Computed values

| Crystal | Case | Theory | Remark | Result |
|---|---|---|---|---|
| cyclo[C(CCH)CCHCHCHCH] adsorbed on Mo(110) precovered with 10.7 O per nm² | in-plane cell area 1.12 nm² | r2SCAN+rVV10//rev-vdW-DF2 | the same calculation in rev-vdW-DF2 missed its lab check on clean surfaces; the layer rearranges into a higher form than its reference, and a lower one may exist; the layer has a lower arrangement that the search missed | formation energy (against CH4(g) and H2(g)) 9.16 eV; change in adsorption energy from the clean surface (positive if weaker) 2.00 eV |
| surface-bound Al(CH3CH(CH2)CH3)F on the aluminum/rhodium-terminated (110) facet of RhAl | - | r2SCAN+rVV10//rev-vdW-DF2 | the same calculation in rev-vdW-DF2 missed its lab check | formation energy (against Al(s), CH4(g), HF(g) and H2(g)) -0.53 eV |
| ZnF adsorbed on the Ir (111) facet | - | optB88-vdW//rev-vdW-DF2 | the same calculation in rev-vdW-DF2 missed its lab check | formation energy (against Zn(s), HF(g) and H2(g)) -1.19 eV |
| absorbed moisture (a single H2O, molecular or as two -OH groups) in amorphous indium-gallium-zinc oxide with a metal atom ratio of 1:1:2 | at a site beside a void where it rests at charge 0 as two hydroxyls, with O bonded to Zn at 1.94 Å, Zn at 2.00 Å, In at 2.35 Å, and O bonded to Zn at 2.05 Å, In at 2.21 Å, Fermi level at the conduction band minimum, against water vapour | r²SCAN | a learned potential made the glass; not checked against measurements, and a related check on crystals missed; without dispersion; one site in one model; includes a lasting rearrangement of the glass | formation energy (charge 0) -1.70 eV |
| Al(acac)(CH3) adsorbed on Ru(0001) | acac: acetylacetonate | RPBE//rev-vdW-DF2 | the same calculation in rev-vdW-DF2 missed its lab check | formation energy (against Al(s), CH4(g), H2O(g) and H2(g)) 4.88 eV |
| CHCHC on C-precovered Rh(111) (4.0 C/nm²) | in-plane cell area 1.01 nm² | r2SCAN+rVV10//rev-vdW-DF2 | the same calculation in rev-vdW-DF2 missed its lab check on clean surfaces; the layer rearranges into a higher form than its reference, and a lower one may exist; the slab's lower magnetic state isn't used | formation energy (against CH4(g) and H2(g)) 4.01 eV; change in adsorption energy from the clean surface (positive if weaker) 0.68 eV |
| interstitial H near the interface of SiO2 on Si(111) | 9.0 Å into the Si from interface 2, bonded to 2 Si at charge +1, bonded to 1 Si at charge -1, Fermi level at the VBM of Si, against H2 molecules | r²SCAN | one site in one model; not checked against measurements | formation energy (charge +1) 1.06 eV; formation energy (charge 0) 1.71 eV; formation energy (charge -1) 2.23 eV |
| single Cl-for-O substitution in an amorphous oxide with cation composition In:Ga:Zn = 1:4:1 | O site originally coordinated by Ga (1.82 Å), Zn (1.96 Å) and In (2.08 Å), EF at the CBM, referenced to ½Cl2 and ½O2 | HSE06 | a learned potential made the glass; not checked against measurements; one site in one model | formation energy (charge +1) 2.20 eV |